r2SCAN+D3(BJ) predicts that neutral antisite titanium on the iridium sublattice in TiIr2In (space group P4/mmm, no. 123) (32-site supercell) has a density of electronic states g(E) within roughly 0.4 eV on either side of the Fermi level of 0.474 states/eV per atom.
rev-vdW-DF2 predicts that a lutetium substitutional on scandium (6-fold site) in Sc5InAl2 (space group I4/mcm, no. 140) (1-in-20 replacement) has a density of electronic states g(E) within roughly 0.4 eV on either side of the Fermi level of 1.115 states/eV per atom.
HISS gives PdNiGe (space group P4/nmm, no. 129) a density of electronic states g(E) within roughly 0.4 eV on either side of the Fermi level of 0.127 states/eV per atom.
HSE06 predicts that an antimony substitutional on aluminum in Cr3Si-type Nb3Al (1-in-8 replacement) has a density of electronic states g(E) within roughly 0.4 eV on either side of the Fermi level of 0.913 states/eV per atom.
r2SCAN+SOC gives an indium substitutional on silver in Pd5AgP (space group P4/mmm, no. 123) (1-in-4 replacement) a density of electronic states g(E) within roughly 0.4 eV on either side of the Fermi level of 0.440 states/eV per atom.
HSE06 predicts that a niobium substitutional on aluminum (site 2 of 3) in MoAl5 (space group P6322, no. 182) (1-in-40 replacement) has a density of electronic states g(E) within roughly 0.4 eV on either side of the Fermi level of 0.189 states/eV per atom.
r2SCAN+SOC gives neutral antisite gold on the gallium sublattice (site 1 of 2) in V12AuGa3 (space group Pmmm, no. 47) (32-site supercell) a density of electronic states g(E) within roughly 0.4 eV on either side of the Fermi level of 1.226 states/eV per atom.
r2SCAN+rVV10 gives Ta substituting for Nb in ZrNbMn2 (space group Fm-3m) (1 in 8) a density of electronic states g(E) within roughly 0.4 eV on either side of the Fermi level of 0.720 states/eV per atom, a spin polarization P close to the Fermi level of -49.45 % and a largest local magnetic moment (spin contribution) of 0.638 μB.
PBEsol gives neutral interstitial carbon in La3N2S (space group P-3m1, no. 164) (24-site supercell) a density of electronic states g(E) within roughly 0.4 eV on either side of the Fermi level of 0.225 states/eV per atom.
TM predicts that neutral antisite silicon on the silver sublattice in BaAgSi (space group Immm, no. 71) (24-site supercell) has a density of electronic states g(E) within roughly 0.4 eV on either side of the Fermi level of 0.589 states/eV per atom.
rev-vdW-DF2 gives a neutral native gallium interstitial in YRh2GaSi (space group P4/nmm, no. 129) (30-site supercell) a density of electronic states g(E) within roughly 0.4 eV on either side of the Fermi level of 0.416 states/eV per atom.
TM predicts that Sc4SnC2Se (space group P-6m2, no. 187) has a density of electronic states g(E) within roughly 0.4 eV on either side of the Fermi level of 0.241 states/eV per atom.
HSE06 gives a neutral vacant copper site in Sr3Rh7Cu2 (space group C2/m, no. 12) (36-site supercell) a density of electronic states g(E) within roughly 0.4 eV on either side of the Fermi level of 0.638 states/eV per atom.
optB88-vdW gives WC-type MoN (space group P-6m2, no. 187) a density of electronic states g(E) within roughly 0.4 eV on either side of the Fermi level of 0.586 states/eV per atom.
r2SCAN gives a chlorine substitutional on sulfur in CoAsS (space group Pmn21, no. 31) (1-in-8 replacement) a density of electronic states g(E) within roughly 0.4 eV on either side of the Fermi level of 0.346 states/eV per atom.
HSE06 predicts that Sc substituting for Ti in Ti2AlC MAX phase (space group P63/mmc) (1 in 16) has a density of electronic states g(E) within roughly 0.4 eV on either side of the Fermi level of 0.286 states/eV per atom.
PBEsol predicts that neutral antisite tantalum on the iridium sublattice in MgTaIr2 (space group P4/mmm, no. 123) (32-site supercell) has a density of electronic states g(E) within roughly 0.4 eV on either side of the Fermi level of 0.598 states/eV per atom.
BEEF-vdW predicts that TiRePd5Cu (space group Immm, no. 71) has a density of electronic states g(E) within roughly 0.4 eV on either side of the Fermi level of 1.299 states/eV per atom.
PBEsol predicts that neutral antisite molybdenum on the zirconium sublattice in Zr2MoRh (space group Fm-3m, no. 225) (32-site supercell) (remark: doubtful) has a density of electronic states g(E) within roughly 0.4 eV on either side of the Fermi level of 0.695 states/eV per atom.
r2SCAN gives an oxygen substitutional on nitrogen (site 5 of 5) in Hf6Zr2CN7 (space group Pmmm, no. 47) (1-in-14 replacement) a density of electronic states g(E) within roughly 0.4 eV on either side of the Fermi level of 0.282 states/eV per atom.
r2SCAN gives a cerium substitutional on lanthanum in CaLa2CoBi (space group P2/m, no. 10) (1-in-12 replacement) a density of electronic states g(E) within roughly 0.4 eV on either side of the Fermi level of 0.612 states/eV per atom.
LDA gives ScZrIn (space group P63/mmc) a density of electronic states g(E) within roughly 0.4 eV on either side of the Fermi level of 1.237 states/eV per atom.
PBEsol predicts that a tin substitutional on hafnium in HfTa5N6 (space group P-3m1, no. 164) (1-in-4 replacement) has a density of electronic states g(E) within roughly 0.4 eV on either side of the Fermi level of 0.308 states/eV per atom.
PBEsol predicts that AuCu5Sn6 (space group R-3, no. 148) has a density of electronic states g(E) within roughly 0.4 eV on either side of the Fermi level of 0.338 states/eV per atom.
MS0 gives Ge substituting for Sb in Y4SbAsSe2 (space group P2/m) (1 in 4) a density of electronic states g(E) within roughly 0.4 eV on either side of the Fermi level of 0.319 states/eV per atom.
EV93 predicts that Sr2IrRhO8 (space group C2, no. 5) has a density of electronic states g(E) within roughly 0.4 eV on either side of the Fermi level of 0.790 states/eV per atom.
optPBE-vdW gives a neutral vacant scandium site in MgYSc2Cu4 (space group R-3m, no. 166) (32-site supercell) a density of electronic states g(E) within roughly 0.4 eV on either side of the Fermi level of 0.715 states/eV per atom.
r2SCAN+SOC gives Hf3Ti4N7 (space group I4mm, no. 107) a density of electronic states g(E) within roughly 0.4 eV on either side of the Fermi level of 0.392 states/eV per atom.
PBEsol predicts that a neutral vacant lithium site in LiZr3 (space group I4/mmm, no. 139) (32-site supercell) has a density of electronic states g(E) within roughly 0.4 eV on either side of the Fermi level of 1.058 states/eV per atom.
r2SCAN gives Mg5LaY2 (space group Fmmm) a density of electronic states g(E) within roughly 0.4 eV on either side of the Fermi level of 0.710 states/eV per atom.
r2SCAN predicts that a tungsten substitutional on niobium in C15 NbCo2 (space group Fd-3m, no. 227) (1-in-8 replacement) has a density of electronic states g(E) within roughly 0.4 eV on either side of the Fermi level of 1.450 states/eV per atom.
PBEsol gives Fe4Pt3Ni2 (space group C2/m, no. 12) a density of electronic states g(E) within roughly 0.4 eV on either side of the Fermi level of 0.891 states/eV per atom, a spin polarization P close to the Fermi level of -32.43 % and a largest local magnetic moment (spin contribution) of 2.779 μB.